DFT results

formula, case, functional, remark, result
amorphous gallium zinc oxide with an atomic Ga:Zn ratio of 1:1, "O atom (bonded to 3 Zn; 2.51 Å from the defect) at an O vacancy holding one H (charge -1; as H on metal; the missing O was bonded to 1 Ga and 3 Zn; nearest metals Ga at 1.5 Å, Zn at 1.7 Å, Zn at 1.8 Å, Zn at 2.0 Å and Ga at 3.3 Å)", HSE06 on r2SCAN geometries, "such values missed their lab check; a learned potential made the glass; metals trap two of the electrons, and in HSE06 such forms are almost never as stable as charge +1", nuclear quadrupole coupling constant C_Q of ¹⁷O 4.24 MHz
melt-quenched amorphous InGaZnO₄ (quench rate 3 K/ps), "O atom (bonded to 1 In, 1 Ga and 2 Zn at 1.89 to 2.17 Å), no defects, quench #5", r2SCAN with semicore states, such values missed their lab check; a learned potential made the glass, nuclear quadrupole coupling constant C_Q of ¹⁷O -2.61 MHz
amorphous In-Ga-Zn-O (In:Ga:Zn = 3:1:1), "O atom (bonded to 2 In, 1 Ga and 1 Zn at 1.87 to 2.33 Å), no defects, quench #1", HSE06 on r2SCAN geometries, such values missed their lab check; a learned potential made the glass, nuclear quadrupole coupling constant C_Q of ¹⁷O 4.31 MHz
amorphous In2O3, "O atom (bonded to 3 In; 3.13 Å from the defect) at an O vacancy (charge 0; the missing O was bonded to 4 In; nearest metals In at 2.0 Å, In at 2.0 Å, In at 2.4 Å, In at 2.7 Å and In at 4.0 Å)", r2SCAN meta-GGA, such values missed their lab check; a learned potential made the glass; it may ionize in a larger cell, nuclear quadrupole coupling constant C_Q of ¹⁷O 2.74 MHz; quadrupolar asymmetry parameter ηQ 0.43
amorphous In-Ga-Zn-O (In:Ga:Zn = 2:2:1), "O atom (bonded to 2 In and 2 Ga at 1.87 to 2.30 Å), no defects, quench #5", HSE06 on r2SCAN geometries, such values missed their lab check; a learned potential made the glass, nuclear quadrupole coupling constant C_Q of ¹⁷O -1.82 MHz
amorphous indium zinc oxide with an atomic In:Zn ratio of 5:1, "O atom (bonded to 3 In and 1 Zn; 3.82 Å from the defect) at interstitial H (charge -1; as a hydroxyl; nearest metals Zn at 2.4 Å, Zn at 2.5 Å, In at 2.7 Å, In at 2.7 Å and In at 3.5 Å)", HSE06 on r2SCAN geometries, "such values missed their lab check; a learned potential made the glass; it may ionize in a larger cell; metals trap two of the electrons, and in HSE06 such forms are almost never as stable as charge +1; includes a lasting rearrangement of the glass", nuclear quadrupole coupling constant C_Q of ¹⁷O 3.21 MHz
amorphous In-Ga-Zn-O (In:Ga:Zn = 2:1:1), "O atom (bonded to 3 In and 1 Ga; 2.90 Å from the defect) at an O vacancy holding one H (charge +1; as H on metal; the missing O was bonded to 2 In and 1 Ga; nearest metals In at 2.1 Å, In at 2.1 Å, Ga at 2.8 Å, Zn at 3.7 Å and Ga at 3.9 Å)", r2SCAN meta-GGA, such values missed their lab check; a learned potential made the glass; includes a lasting rearrangement of the glass, nuclear quadrupole coupling constant C_Q of ¹⁷O -1.96 MHz; quadrupolar asymmetry parameter ηQ 0.69
amorphous indium gallium oxide with an atomic In:Ga ratio of 3:1, "O atom (bonded to 2 In and 1 Ga at 1.83 to 2.07 Å), no defects, quench #4", r2SCAN with semicore states, such values missed their lab check; a learned potential made the glass, nuclear quadrupole coupling constant C_Q of ¹⁷O 5.56 MHz
amorphous indium zinc oxide with an atomic In:Zn ratio of 1:1, "O atom (bonded to 1 In and 3 Zn; 2.97 Å from the defect) at an O vacancy (charge 0; the missing O was bonded to 4 In; nearest metals In at 1.7 Å, In at 2.2 Å, In at 2.3 Å, In at 2.6 Å and Zn at 3.1 Å)", LAK on r2SCAN geometries, such values missed their lab check; a learned potential made the glass; includes a lasting rearrangement of the glass, nuclear quadrupole coupling constant C_Q of ¹⁷O 2.89 MHz
amorphous In-Ga-Zn-O (In:Ga:Zn = 4:1:1), "O atom (bonded to 2 In and 2 Ga; 2.98 Å from the defect) at interstitial H (charge +1; as a hydroxyl; nearest metals In at 2.4 Å, In at 2.6 Å, In at 2.7 Å, Zn at 2.7 Å and In at 3.1 Å)", r2SCAN meta-GGA, such values missed their lab check; a learned potential made the glass, nuclear quadrupole coupling constant C_Q of ¹⁷O 2.33 MHz; quadrupolar asymmetry parameter ηQ 0.59
amorphous indium gallium oxide with an atomic In:Ga ratio of 2:1, "O atom (bonded to 4 In; 3.78 Å from the defect) at interstitial H (charge -1; as H on metal; nearest metals In at 1.9 Å, In at 1.9 Å, In at 2.8 Å, In at 3.0 Å and In at 3.3 Å)", r2SCAN meta-GGA, such values missed their lab check; a learned potential made the glass; usually not the lowest form at this charge; includes a lasting rearrangement of the glass, nuclear quadrupole coupling constant C_Q of ¹⁷O -2.33 MHz; quadrupolar asymmetry parameter ηQ 0.85
amorphous In-Ga-Zn-O (In:Ga:Zn = 3:1:2), "O atom (bonded to 2 In and 1 Zn; 3.96 Å from the defect) at an O vacancy holding one H (charge +1; as H on metal; the missing O was bonded to 2 In and 2 Zn; nearest metals Zn at 1.9 Å, In at 2.1 Å, In at 2.9 Å, Zn at 3.1 Å and Ga at 3.1 Å)", LAK on r2SCAN geometries, such values missed their lab check; a learned potential made the glass, nuclear quadrupole coupling constant C_Q of ¹⁷O 4.03 MHz
amorphous In-Ga-Zn-O (In:Ga:Zn = 5:1:3), "O atom (bonded to 1 Ga and 2 Zn; 2.90 Å from the defect) at interstitial H (charge -1; as H on metal; nearest metals In at 2.0 Å, In at 2.1 Å, In at 2.3 Å, Zn at 2.8 Å and Ga at 3.4 Å)", HSE06 on r2SCAN geometries, such values missed their lab check; a learned potential made the glass; usually not the lowest form at this charge, nuclear quadrupole coupling constant C_Q of ¹⁷O 4.93 MHz
amorphous gallium zinc oxide with an atomic Ga:Zn ratio of 2:1, "O atom (bonded to 3 Ga; 3.82 Å from the defect) at an O vacancy (charge +2; the missing O was bonded to 3 Ga; nearest metals Ga at 2.0 Å, Ga at 2.2 Å, Ga at 2.4 Å, Zn at 3.1 Å and Ga at 3.1 Å)", LAK on r2SCAN geometries, such values missed their lab check; a learned potential made the glass, nuclear quadrupole coupling constant C_Q of ¹⁷O 5.78 MHz
amorphous gallium zinc oxide with an atomic Ga:Zn ratio of 1:2, "O atom (bonded to 4 Zn; 3.93 Å from the defect) at an O vacancy holding two H (charge +2; as one H on metal and a hydroxyl; the missing O was bonded to 2 Ga and 1 Zn; nearest metals Ga at 1.8 Å, Ga at 1.9 Å, Zn at 2.3 Å, Zn at 2.7 Å and Zn at 3.6 Å)", r2SCAN meta-GGA, such values missed their lab check; a learned potential made the glass, nuclear quadrupole coupling constant C_Q of ¹⁷O -1.66 MHz; quadrupolar asymmetry parameter ηQ 0.19
amorphous In-Ga-Zn oxide (In:Ga:Zn = 1:3:2), "O atom (bonded to 2 Ga and 1 Zn; 2.75 Å from the defect) at an O vacancy holding one H (charge -1; as H on metal; the missing O was bonded to 1 In, 1 Ga and 2 Zn; nearest metals Ga at 1.5 Å, Zn at 1.9 Å, Zn at 2.6 Å, In at 2.7 Å and Ga at 3.6 Å)", HSE06 on r2SCAN geometries, "such values missed their lab check; a learned potential made the glass; it may ionize in a larger cell; metals trap two of the electrons, and in HSE06 such forms are almost never as stable as charge +1; the sign means little, as η is near 1", nuclear quadrupole coupling constant C_Q of ¹⁷O 4.54 MHz